Calculated properties

antipolar orthorhombic (Pbca) ZrO2 with Y on 6.25% of the cation sites and Nb on 6.25% of the cation sites, clamped to the polar phase's (001) plane at 0% biaxial strain, in its own lowest orientation, one quasi-random Zr28Y2Nb2O64 cell by DFT-LDA (remark: not checked against measurements) => theoretical band gap (counting any defect levels) 3.23 eV
single-layer MoSe2 capped with one H-WSTe layer (S-W-Te, Te outermost) in AbA-CaC stacking order, stacking listed bottom to top, anions in uppercase, layers strained to a common in-plane lattice constant by HSE06 on r²SCAN+rVV10 geometries (remark: not checked against measurements) => theoretical band gap 1.11 eV
perovskite SrTiO3, (110) film at -2% biaxial strain, space group Imm2 by HSE06 on r²SCAN+rVV10 geometries (remark: not checked against measurements) => theoretical band gap 3.50 eV
tetragonal (P42/nmc) Hf0.5Zr0.5O2 with Ce on 12.5% of the cation sites, clamped to the polar phase's (111) plane at +2% biaxial strain, in its own lowest orientation, one quasi-random Hf14Zr14Ce4O64 cell by HSE06 on r²SCAN+rVV10 geometries (remark: not checked against measurements; the tetragonal cell is distorted, and is tetragonal only on average) => theoretical band gap (counting any defect levels) 3.91 eV
polar orthorhombic (Pca21) Hf0.5Zr0.5O2 with Ca on 3.12% of the cation sites and compensating vacancies on 1.56% of the O sites, (001) film at -1% biaxial strain, one quasi-random Zr16Hf15CaO63 cell by HSE06 on r²SCAN+rVV10 geometries (remark: not checked against measurements) => theoretical band gap (counting any defect levels) 5.14 eV
antipolar orthorhombic (Pbca) ZrO2 with Mo on 6.25% of the cation sites and charge-compensating vacancies on 3.12% of the cation sites, 0 GPa, Zr29Mo2O64 quasirandom supercell, single configuration by r²SCAN (remark: not checked against measurements) => theoretical band gap (counting any defect levels) 2.35 eV
(Mg, Zr)-codoped w-AlN with Mg on 25% and Zr on 25% of cation sites, σ = 0, Al24Mg12Zr12N48 SQS (one configuration), homogeneous P reversal, wurtzite → h-BN-like → inverted wurtzite by HSE06 on r²SCAN+rVV10 geometries => theoretical band gap (at the transition state) 2.02 eV
Pca2₁ HfO2 with 3.12% Ti on the cation sites, zero external stress, one special quasi-random Hf31TiO64 cell, domain-wall-free switching with interchange of the spacer and polar layers by HSE06 on r²SCAN+rVV10 geometries => theoretical band gap (at the transition state) 5.18 eV